Calculated properties

- adsorbate-free cubic-phase TaN(100) with structural distortion, surface Ta atom (bonded to 5 N, and to C of the adsorbate; 0.6 Å below the adsorbate-free surface's top heavy atom) beside intact adsorbed AlMe2Cl, adsorbed at an areal density of 0.65/nm²: r2SCAN ΔSCF on r2SCAN+rVV10 geometries (remark: its lab check passed, but had no case like this; the thin slab distorts; the surface is metastable, as it has a lower form; the slab is probably too thin, so it may be 0.4 eV off) XPS chemical shift of Ta 4f7/2 from the substrate component -0.14 eV, initial-state component of the Ta 4f7/2 binding energy shift with respect to the substrate line -0.23 eV, final-state contribution to the Ta 4f7/2 core-level shift relative to the substrate peak 0.09 eV